Relaxed structures from a DFT study of these cases:
- the reaction Mg* + SMe2(g) → Mg(SMe2)* at a top Mg atom (originally bonded to 5 Cl) on MgCl2(10-14)
- the reaction Mg(SMe2)* + 2 Cl* → Mg vacancy + MgCl2(SMe2)(g) at a top Mg atom (originally bonded to 5 Cl) on MgCl2(10-14)
- the reaction Mg* + 2 Cl* → Mg vacancy + MgCl2(g) at a top Mg atom (originally bonded to 5 Cl) on MgCl2(10-14)
- the reaction Mg* + 2 Cl* + SMe2(g) → Mg vacancy + MgCl2(SMe2)(g) at a top Mg atom (originally bonded to 5 Cl) on MgCl2(10-14)
- the etch reaction MgCl2(s) + SMe2(g) → MgCl2(SMe2)(g) of bulk MgCl2 (R-3m)
- a top Mg atom (originally bonded to 5 Cl) carrying 1 SMe2 on MgCl2(10-14)

They can include metastable forms and reference structures, such as a clean host or a free molecule. Learned potentials proposed many of the starting structures, and made any amorphous part.

A slab (C2Cl48H6Mg24S), relaxed in r2SCAN+rVV10 with the first 18 atoms held:
81
Lattice="13.0282 0 0 -5.1109 11.9838 0 0 0 27.5" pbc="T T F"
Cl 9.892 1.832 6.002
Cl 6.869 3.83 6.003
Cl 3.846 5.826 6.003
Cl 0.823 7.823 6.002
Cl -2.2 9.82 6
Cl 7.805 11.818 6
Cl 5.068 1.102 6.438
Cl 2.045 3.099 6.439
Cl -0.978 5.096 6.438
Cl 9.027 7.093 6.437
Cl 6.004 9.091 6.437
Cl 2.981 11.088 6.437
Mg 7.574 1.609 6.532
Mg 4.551 3.606 6.533
Mg 1.528 5.603 6.533
Mg -1.496 7.6 6.531
Mg 8.51 9.597 6.531
Mg 5.486 11.595 6.531
Mg 4.966 0.941 8.92
Mg 1.931 2.929 8.917
Mg -1.091 4.929 8.924
Mg 8.914 6.921 8.918
Mg 5.895 8.93 8.919
Mg 2.876 10.929 8.923
Cl 2.514 0.507 8.964
Cl 7.438 1.396 8.961
Cl -0.526 2.506 8.982
Cl 4.407 3.388 8.957
Cl 9.489 4.495 8.983
Cl 1.382 5.382 8.957
Cl 6.459 6.507 8.967
Cl -1.642 7.38 8.956
Cl 3.443 8.506 8.971
Cl 8.367 9.379 8.954
Cl 0.425 10.501 8.972
Cl 5.345 11.384 8.96
Cl 4.9 0.843 11.437
Cl 1.883 2.835 11.422
Cl 6.941 3.969 11.44
Cl -1.145 4.847 11.441
Cl 3.919 5.964 11.445
Cl 8.85 6.839 11.425
Cl 5.831 8.835 11.438
Cl -2.101 9.941 11.446
Cl 2.813 10.831 11.441
Cl 7.905 11.938 11.432
Mg 2.452 0.415 11.476
Mg -0.586 2.413 11.497
Mg 9.427 4.399 11.501
Mg 6.401 6.412 11.484
Cl 0.907 7.952 11.455
Mg 3.382 8.415 11.485
Mg 0.369 10.41 11.487
Cl 9.998 1.982 11.642
Mg 7.768 11.721 13.844
Mg 6.795 3.75 13.86
Mg 3.776 5.739 13.864
Mg 0.77 7.748 13.875
Mg -2.252 9.724 13.865
Cl 2.359 0.229 13.971
Cl -0.524 2.256 13.961
Cl 9.26 4.393 13.969
Cl 6.262 6.257 13.973
Cl 3.266 8.244 13.977
Cl 0.252 10.234 13.978
Mg 9.927 1.894 14.211
Cl 7.53 1.566 14.406
Cl 4.469 3.519 14.392
Cl 1.46 5.527 14.447
Cl -1.543 7.51 14.449
Cl 8.46 9.496 14.401
Cl 5.479 11.548 14.449
H -0.877 3.972 16.13
H 10.646 4.88 16.38
S 10.283 2.561 16.73
H 12.406 1.431 16.799
C 11.269 4.074 16.76
H 11.055 0.406 17.341
C 11.492 1.4 17.394
H -1.475 4.288 17.79
H 11.712 1.656 18.429

A slab (C2Cl48H6Mg24S), relaxed in r2SCAN+rVV10 with the first 18 atoms held:
81
Lattice="13.0282 0 0 -5.1109 11.9838 0 0 0 27.5" pbc="T T F"
Cl 9.892 1.832 6.002
Cl 6.869 3.83 6.003
Cl 3.846 5.826 6.003
Cl 0.823 7.823 6.002
Cl -2.2 9.82 6
Cl 7.805 11.818 6
Cl 5.068 1.102 6.438
Cl 2.045 3.099 6.439
Cl -0.978 5.096 6.438
Cl 9.027 7.093 6.437
Cl 6.004 9.091 6.437
Cl 2.981 11.088 6.437
Mg 7.574 1.609 6.532
Mg 4.551 3.606 6.533
Mg 1.528 5.603 6.533
Mg -1.496 7.6 6.531
Mg 8.51 9.597 6.531
Mg 5.486 11.595 6.531
Mg 4.964 0.938 8.919
Mg 1.931 2.926 8.916
Mg -1.091 4.928 8.923
Mg 8.912 6.92 8.917
Mg 5.895 8.93 8.918
Mg 2.875 10.928 8.923
Cl 2.513 0.505 8.965
Cl 7.437 1.394 8.961
Cl -0.527 2.505 8.98
Cl 4.407 3.387 8.956
Cl 9.489 4.494 8.984
Cl 1.381 5.381 8.957
Cl 6.458 6.506 8.966
Cl -1.642 7.379 8.956
Cl 3.442 8.505 8.97
Cl 8.365 9.377 8.955
Cl 0.423 10.499 8.971
Cl 5.344 11.383 8.96
Cl 4.899 0.84 11.438
Cl 1.881 2.833 11.422
Cl 6.941 3.968 11.44
Cl -1.144 4.846 11.44
Cl 3.917 5.961 11.443
Cl 8.848 6.839 11.426
Cl 5.829 8.833 11.438
Cl -2.104 9.938 11.448
Cl 2.81 10.829 11.441
Cl 7.904 11.935 11.431
Mg 2.451 0.414 11.479
Mg -0.588 2.411 11.493
Mg 9.426 4.401 11.502
Mg 6.398 6.412 11.483
Cl 0.905 7.949 11.453
Mg 3.379 8.414 11.485
Mg 0.365 10.408 11.485
Cl 9.996 1.983 11.638
Mg 7.764 11.711 13.841
Mg 6.793 3.744 13.858
Mg 3.773 5.733 13.861
Mg 0.768 7.742 13.871
Mg -2.253 9.716 13.867
Cl 2.354 0.223 13.972
Cl -0.526 2.253 13.959
Cl 9.258 4.394 13.973
Cl 6.256 6.254 13.972
Cl 3.262 8.238 13.976
Cl 0.249 10.23 13.977
Mg 9.93 1.895 14.204
Cl 7.532 1.563 14.402
Cl 4.467 3.511 14.385
Cl 1.456 5.52 14.438
Cl 8.459 9.485 14.398
Cl 5.475 11.545 14.444
Cl -1.542 7.504 14.46
H -0.896 4.022 16.109
H 10.621 4.907 16.405
S 10.291 2.572 16.718
H -0.591 1.484 16.786
C 11.259 4.099 16.757
H 11.1 0.421 17.296
C 11.518 1.423 17.371
H -1.47 4.294 17.785
H 11.723 1.663 18.414

A slab (C2Cl48H6Mg24S), relaxed in r2SCAN+rVV10 with the first 18 atoms held:
81
Lattice="13.0282 0 0 -5.1109 11.9838 0 0 0 27.5" pbc="T T F"
Cl 9.892 1.832 6.002
Cl 6.869 3.83 6.003
Cl 3.846 5.826 6.003
Cl 0.823 7.823 6.002
Cl -2.2 9.82 6
Cl 7.805 11.818 6
Cl 5.068 1.102 6.438
Cl 2.045 3.099 6.439
Cl -0.978 5.096 6.438
Cl 9.027 7.093 6.437
Cl 6.004 9.091 6.437
Cl 2.981 11.088 6.437
Mg 7.574 1.609 6.532
Mg 4.551 3.606 6.533
Mg 1.528 5.603 6.533
Mg -1.496 7.6 6.531
Mg 8.51 9.597 6.531
Mg 5.486 11.595 6.531
Mg 4.965 0.939 8.916
Mg 1.928 2.93 8.918
Mg -1.092 4.926 8.927
Mg 8.917 6.916 8.92
Mg 5.895 8.927 8.915
Mg 2.874 10.926 8.919
Cl 2.513 0.509 8.96
Cl 7.436 1.393 8.961
Cl -0.528 2.506 8.983
Cl 4.404 3.387 8.958
Cl 9.49 4.495 8.992
Cl 1.379 5.381 8.958
Cl 6.462 6.505 8.964
Cl -1.642 7.377 8.958
Cl 3.443 8.503 8.967
Cl 8.367 9.373 8.956
Cl 0.422 10.499 8.967
Cl 5.343 11.38 8.959
Cl 4.898 0.839 11.433
Cl 1.872 2.833 11.431
Cl 6.943 3.97 11.431
Cl 3.922 5.958 11.441
Cl 8.852 6.832 11.435
Cl 0.908 7.95 11.44
Cl 5.83 8.83 11.434
Cl -2.107 9.94 11.437
Cl 2.808 10.825 11.437
Cl 7.908 11.937 11.404
Mg 2.452 0.416 11.469
Mg -0.596 2.408 11.503
Mg 9.429 4.396 11.522
Cl -1.147 4.838 11.45
Mg 6.402 6.412 11.478
Mg 3.381 8.412 11.482
Mg 0.364 10.405 11.481
Cl 9.986 1.969 11.587
Mg 6.801 3.749 13.845
Mg 7.753 11.694 13.805
Mg 3.779 5.733 13.859
Mg 0.755 7.717 13.853
Mg -2.256 9.712 13.854
Cl 2.344 0.226 13.955
Cl -0.608 2.207 13.985
Cl 9.265 4.303 14
Cl 6.268 6.256 13.964
Cl 3.253 8.235 13.975
Cl 0.244 10.221 13.974
Mg 9.864 1.777 14.128
Cl 7.453 1.501 14.281
Cl 5.436 11.423 14.261
Cl 4.486 3.523 14.421
Cl 1.461 5.5 14.407
Cl -1.557 7.493 14.401
Cl 8.46 9.494 14.422
S 9.986 2.031 16.741
H 11.771 0.426 16.822
H 4.138 11.726 16.822
H -0.674 2.111 16.895
H 7.93 0.907 17.069
C 8.96 0.667 17.321
C 11.601 1.413 17.254
H 11.639 1.358 18.341
H 9.066 0.574 18.401

A molecule (C2Cl2H6MgS), relaxed in r2SCAN+rVV10:
12
C2Cl2H6MgS
Mg 0.09 2.267 0.091
Cl 0.343 2.674 2.246
Cl 0.436 2.842 -2.013
S -0.906 -0.051 -0.021
C -0.135 -0.912 1.366
C -0.077 -0.802 -1.438
H 0.949 -0.836 1.315
H -0.448 -1.954 1.363
H -0.483 -0.417 2.271
H -0.389 -0.24 -2.315
H 1.005 -0.73 -1.337
H -0.385 -1.842 -1.528
